{"compound": "W(110)-(2×1)-O, 0.5 ML O in threefold hollow sites", "system": "recoil ejection of O from the surface, kick 25° from the outward normal at a random open azimuth to the O atom, which has 3 O-W bonds to the surface and is outermost, 1.13 nm² cell at 0 K, one trajectory after a recoil of 8.207 eV", "method": "r2SCAN molecular dynamics", "potential energy change at 6.62 fs [eV]": 2.14, "potential energy change at 13.71 fs [eV]": 4.81, "potential energy change at 25.24 fs [eV]": 6.30, "potential energy change at 40.36 fs [eV]": 6.95, "potential energy change at 61.8 fs [eV]": 7.23, "potential energy change at 88.57 fs [eV]": 7.35}
{"compound": "(0001) surface of α-quartz SiO2 bearing 9.7 geminal silanols per nm²", "system": "one impact of a neutral 25 eV Ar atom, incident along the normal, on a line that passes 1.53 Å from O at the top and 1.77 Å from H 0.1 Å below the top, slab at 0 K, depths below the host's highest atom, negative above it", "method": "r2SCAN molecular dynamics", "remark": "the total energy wasn't well conserved; one trajectory, not a mean", "potential energy change at 1.2 fs [eV]": -0.02, "potential energy change at 7.1 fs [eV]": 0.09, "potential energy change at 13 fs [eV]": 0.88, "potential energy change at 19 fs [eV]": 3.22, "potential energy change at 25.3 fs [eV]": 5.46, "potential energy change at 32.4 fs [eV]": 10.15}
{"compound": "pristine (-111) facet of m-HfO2", "system": "one impact of a neutral 25 eV Xe atom, incident along the normal, aimed at a point 0.1 Å from the highest Hf atom, on a line that passes 1.69 Å from O at the top and 0.10 Å from Hf 0.9 Å below the top, slab at 0 K, depths below the host's highest atom, negative above it", "method": "r2SCAN molecular dynamics", "remark": "the total energy wasn't well conserved; one trajectory, not a mean", "potential energy change at 73.1 fs [eV]": 7.11, "potential energy change at 107.8 fs [eV]": 11.71, "potential energy change at 140.1 fs [eV]": 15.56, "potential energy change at 171.7 fs [eV]": 16.00, "potential energy change at 213.7 fs [eV]": 14.07, "potential energy change at 465.7 fs [eV]": 8.41}
{"compound": "p(2×2)-reconstructed Si(100) slab (initially adsorbate-free, tilted dimers) with Br added at a surface density of 10.2 nm⁻²", "system": "recoil ejection of SiBr3 from the surface, kick along the outward normal to the group SiBr3 as a whole, which has 1 Si-Si bond to the surface and whose Si lies 1.15 Å below the highest atom, 1.18 nm² cell at 0 K, one trajectory after a recoil of 2.69 eV", "method": "r2SCAN molecular dynamics", "potential energy change at 39.58 fs [eV]": 0.49, "potential energy change at 83.3 fs [eV]": 1.28, "potential energy change at 150.87 fs [eV]": 1.98}
{"compound": "monolayer of MoS2, then modified (S replaced by 2 O: 2.9 per nm²)", "system": "recoil ejection of S from the surface, kick along the outward normal to the S atom, which has 4 S-Mo bonds to the surface and lies 2.17 Å below the highest atom, 1.40 nm² cell at 0 K, one trajectory after a recoil of 7.75 eV", "method": "r2SCAN molecular dynamics", "potential energy change at 106.12 fs [eV]": 6.45, "potential energy change at 130.12 fs [eV]": 6.40, "potential energy change at 151.12 fs [eV]": 6.01, "potential energy change at 172.12 fs [eV]": 5.86}
{"compound": "clean Cu(100)", "system": "one impact of a neutral 25 eV Ar atom, incident along the normal, on a line that passes 0.95 Å from Cu at the top and 1.75 Å from Cu at the top, slab at 0 K, depths below the host's highest atom, negative above it", "method": "r2SCAN molecular dynamics", "remark": "one trajectory, not a mean", "potential energy change at 1.2 fs [eV]": -0.03, "potential energy change at 7.1 fs [eV]": -0.02, "potential energy change at 13 fs [eV]": 0.16, "potential energy change at 19 fs [eV]": 1.17, "potential energy change at 25.3 fs [eV]": 6.78, "potential energy change at 29.9 fs [eV]": 11.96}
{"compound": "Si0.5Ge0.5(100) (2×1), H-capped on every dimer atom, with 0.8 nm⁻² of the H exchanged for Cl", "system": "recoil ejection of Cl from the surface, kick along the outward normal to the Cl atom, which has 1 Cl-Si bond to the surface and is outermost, 1.22 nm² cell at 0 K, one trajectory after a recoil of 4.978 eV", "method": "r2SCAN molecular dynamics", "potential energy change at 10.2 fs [eV]": 0.87, "potential energy change at 22.52 fs [eV]": 2.00, "potential energy change at 35.72 fs [eV]": 2.87, "potential energy change at 53.32 fs [eV]": 3.66, "potential energy change at 77.52 fs [eV]": 3.88}
{"compound": "amorphous Al2O3 bearing OH, in a rearranged configuration", "system": "recoil ejection of H2O from the surface, kick along the outward normal to the group H2O as a whole, which has 1 O-Al bond to the surface and whose O lies 1.98 Å below the highest atom, 1.11 nm² cell at 0 K, one trajectory after a recoil of 1.923 eV", "method": "r2SCAN molecular dynamics", "remark": "may be off, as the trajectory didn't conserve energy well; a learned potential made the glass", "potential energy change at 13.3 fs [eV]": 0.72, "potential energy change at 31.3 fs [eV]": 0.89, "potential energy change at 56.8 fs [eV]": 1.25, "potential energy change at 86.8 fs [eV]": 1.53, "potential energy change at 122.8 fs [eV]": 1.44, "potential energy change at 161.8 fs [eV]": 1.38}
{"compound": "clean Mo(110)", "system": "one impact of a neutral 75 eV Ar atom, incident along the normal, aimed at a point 0.1 Å from the middle of the widest gap between the top atoms, on a line that passes 1.56 Å from Mo at the top and 1.72 Å from Mo at the top, slab at 0 K, depths below the host's highest atom, negative above it", "method": "r2SCAN molecular dynamics", "remark": "one trajectory, not a mean", "potential energy change at 305.7 fs [eV]": 32.98, "potential energy change at 349.4 fs [eV]": 32.58, "potential energy change at 685 fs [eV]": 21.56}